DFT results

Calculations on Nb21Si8 (P4/mbm) (no spin) with r²SCAN yield a cell volume per atom of 17 Å3/atom. Calculations on CSnSr (Cmcm) with r²SCAN yield a cell volume per atom of 25 Å3/atom. With r²SCAN, we obtain for LaN3Yb2 (P21/m) a cell volume per atom of 15 Å3/atom. Calculations on Au2O4Sn (Amm2) with r²SCAN+rVV10 yield a cell volume per atom of 14 Å3/atom.